Calculations on an ordered monolayer of the thiol C12H10S (R-SH → RS* + H*, R = biphenyl-4-yl, H* on a surface anion) on bare AlN(10-10) (4.32 molecules per nm², 2 per cell) with rev-vdW-DF2 (remark: this kind of calculation missed its lab check; such tilts were far too large) yield an average tail tilt angle from the surface normal of 30.5 deg.
With rev-vdW-DF2, we obtain for an ordered monolayer of the carboxylic acid C5H10O2 (R-COOH → RCOO* + ½ H2, R = butyl) on Ir(111) (clean surface) (4.49 molecules/nm², 2 per cell) (remark: this kind of calculation missed its lab check; such tilts were far too large) an average tail tilt angle from the surface normal of 41 deg.
With rev-vdW-DF2, we obtain for an ordered monolayer of the thiol C8H18S (R-SH → RS* + ½ H2, R = octyl) on Ru(10-10) (clean surface) (3.49 molecules/nm², 2 per cell) (remark: this kind of calculation missed its lab check; such tilts were far too large) an average tail tilt angle from the surface normal of 54 deg.
Calculations on an ordered monolayer of the sulfonic acid C12H26O3S (R-SO3H → RSO3* + H*, R = dodecyl, H* on a surface anion) on uncovered (110) surface of GeO2 with the rutile structure (4.2 molecules/nm², 3 per cell) with rev-vdW-DF2 (remark: this kind of calculation missed its lab check; sensitive to the slab's thickness; such tilts were far too large; not every molecule is bonded to the surface) yield an average tail tilt angle from the surface normal of 39 deg.
Calculations on an ordered monolayer of the sulfonic acid C18H38O3S (R-SO3H → RSO3* + H*, R = octadecyl, H* on a surface anion) on bare rutile SnO2(110) (3.11 molecules per nm², 2 per cell) with rev-vdW-DF2 (remark: this kind of calculation missed its lab check; sensitive to the slab's thickness; such tilts were far too large) yield an average tail tilt angle from the surface normal of 58.5 deg.
Calculations on an ordered monolayer of the carboxylic acid C12H25NO2 (R-COOH → RCOO* + H*, R = 11-aminoundecyl, H* on a surface anion) on clean (111) facet of Cu2O (4.84 molecules/nm², 3 per cell) with rev-vdW-DF2 (remark: this kind of calculation missed its lab check; such tilts were far too large; a non-stoichiometric surface may be more stable; not every molecule is bonded to the surface; protons moved, so the layer isn't quite the equation's product; includes a rearrangement of the surface) yield an average tail tilt angle from the surface normal of 31.7 deg.
Calculations on an ordered monolayer of the phosphonic acid C6H7O3P (R-PO(OH)2 → RPO3* + H2, R = phenyl) on bare Au(111) (4.58 molecules per nm², 2 per cell) with rev-vdW-DF2 (remark: this kind of calculation missed its lab check; such tilts were far too large; without the herringbone reconstruction) yield an average tail tilt angle from the surface normal of 2 deg.
Calculations on an ordered monolayer of the phosphonic acid C11H23O3P (R-PO(OH)2 → RPO3H* + H*, R = undec-10-enyl, H* on a surface anion) on pristine m-HfO2(001) (2.53 molecules/nm², 2 per cell) with rev-vdW-DF2 (remark: this kind of calculation missed its lab check; such tilts were far too large; protons moved, so the layer isn't quite the equation's product; includes a rearrangement of the surface) yield an average tail tilt angle from the surface normal of 62.5 deg.